Calculated properties

Al(acac)Cl adsorbed on Al/Rh-terminated RhAl(110) (acac: acetylacetonate) was studied in rev-vdW-DF2, where its minimum bond length from adsorbed-species aluminum to surface rhodium equals 2.48 Å, its d_min(Al_ads-Al_surf) equals 2.75 Å, its minimum bond length from adsorbed-species carbon to surface rhodium equals 2.25 Å, its minimum bond length from adsorbed-species oxygen to surface aluminum equals 1.87 Å, its largest C-C bond length inside the adsorbate equals 1.52 Å and its longest Al-O bond length in the adsorbate equals 1.87 Å.